{"compound": "NaLa2AgTe4", "space_group": "P2/m", "method": "B3LYP", "lowest zone-center optical phonon frequency (negative if imaginary) [cm-1]": -37.30}
{"compound": "Sc2InSe", "space_group": "R-3m", "method": "BLYP", "DOS within ~0.2 eV of EF [states/eV per atom]": 0.590, "average Fermi velocity [10⁵ m/s]": 3.619}
{"compound": "MgIrZn", "space_group": "Imma", "method": "PBEsol", "compression modulus [GPa]": 142}
{"compound": "GeBi2Te4", "space_group": "R-3m", "system": "-1.5% uniaxial strain along [0001], other dimensions held", "method": "GFN1-xTB (tight binding)", "energy difference ΔE with respect to the unstrained lattice [meV atom⁻¹]": 1.689, "uniaxial stress (tension positive) [GPa]": -1.321}
{"compound": "RbZnBiF6", "space_group": "P312", "method": "PBEsol", "E_form [eV atom⁻¹]": -2.45}
{"compound": "HfFePt2", "space_group": "P4/mmm", "method": "HISS", "DOS within ~0.4 eV of EF [states/eV per atom]": 0.315, "near-EF spin polarization [%]": 8.76, "highest spin moment of any atom [μ_B]": 3.288}
{"compound": "Na2ScO6Br", "space_group": "R-3", "method": "SOGGA", "remark": "doubtful", "ε∞ (isotropic average)": 5.312, "orientationally averaged refractive index in the long-wavelength limit": 2.305}
{"compound": "La2PtS", "space_group": "R-3m", "method": "PBEsol", "mean atomic volume [Å3/atom]": 26.0}